Simulation summary

| formula | space group | method | remark | net magnetization [μB per atom] | measured |
|---|---|---|---|---|---|
| NaAg2TaS4 | P-42m | DFT-r2SCAN | - | 0.0 | - |
| Rb2Tl7Br9 | Amm2 | DFT-r2SCAN | - | 0.0 | - |
| RhZnPb | Pnma | DFT-r2SCAN | - | 0.0 | - |
| Ni4CdBi | F-43m | DFT-r2SCAN | - | 0.0 | - |
| Lu2Fe3Si | P6_3/mmc | DFT-PBE | - | 0.0 | - |
| LaOs2Ge2 | I4/mmm | r2SCAN+rVV10 | - | 0.0 | - |
| Eu2Bi2Te2S3 | P-3m1 | r2SCAN+rVV10 | the magnetic order is undecided | 1.6 | - |
| K2Cu2TeO6 | C2/m | DFT-r2SCAN | - | 0.0 | - |
| BeSiN2 | P2_1/m | DFT-PBE | - | 0.0 | - |
| RbPd4S2 | Cmmm | r2SCAN+rVV10 | the magnetic order is undecided | 0.1 | - |
| Fe2N | P-1 | DFT-r2SCAN | - | 1.0 | Fe2N (ζ, Pbcn): saturation moment per atom 0.033 μB (0 K) |
| ThRhSb | F-43m | DFT-PBE | - | 0.0 | - |
| HgPt3O6 | Cmmm | DFT-r2SCAN | - | 0.0 | - |
| BaNiF5 | Immm | r2SCAN+U | - | 0.0 | - |
| Na2FeRhO6 | R3 | DFT-PBEsol | the magnetic order is undecided | 0.1 | - |
| Ti2IrB2 | P4/mbm | DFT-r2SCAN | - | 0.0 | - |
| KCrCl3 | Pnma | DFT-r2SCAN | - | 0.8 | - |
| Ti3Co4Rh2Sn3 | I4/mmm | DFT-r2SCAN | - | 0.5 | - |
| CaMnGe | Amm2 | DFT-r2SCAN | the magnetic order is undecided | 0.4 | - |
| NaLuHgF6 | P-1 | PBE0 | - | 0.0 | - |
| VFe3 | Fm-3m | DFT-r2SCAN | - | 1.4 | - |
| As3SeS5I | P-1 | r2SCAN+D4 | - | 0.0 | - |
| KAg2FeV2O8 | P-3m1 | r2SCAN+rVV10 | - | 0.0 | - |
| tetragonal AgInS2 | - | r2SCANh | - | 0.0 | - |
| AgBiSCl2 | Cmcm | r2SCAN+D4 | - | 0.0 | - |
| Hf2Ir5Cu | P4/mmm | DFT-PBE | - | 0.0 | - |
| Cu2MnFeS4 | Pmn21 | DFT-r2SCAN | - | 0.0 | - |
| Mn4O5 | P2_1/m | r2SCAN+U | - | 0.9 | - |
| Zr2Ti2MoCu | P4/mmm | DFT-r2SCAN | - | 0.0 | - |
| body-centered cubic K | - | r2SCAN+rVV10 | - | 0.0 | - |
| LaF4 | P-6 | DFT-r2SCAN | - | 0.0 | - |
| ThOsI | P-3m1 | r2SCAN+rVV10 | the magnetic order is undecided | 0.1 | - |